With r2SCAN, we obtain for trigonal Al₆PAs₄Sb (P3m1, trigonal) a formation energy per atom of -0.6 eV atom⁻¹.

Calculations on tetragonal MgScHf (I4mm, tetragonal) with PBEsol yield a Debye temperature Θ_D from the average sound velocity of 299.6 K.